AlGaIn2P4 (space group Pmm2, no. 25), v_Ga^0, 32-atom cell, from the pure elements by MACE-MPA-0 (machine-learned potential) => defect formation enthalpy ΔHf 3.02 eV
In3Se2S (space group Cm, no. 8), two-dimensional crystal, 2 layers by PBE+D3(BJ) => computed minimum vertical band gap 1.196 eV